Simulation summary

DFT (r2SCAN) run on Ni6CoFe3 in P2_1/m finished: net moment = 1.5 μB per atom
DFT (r2SCAN) run on RhZr15Si16 in C2 finished: net moment = 0.0 μB per atom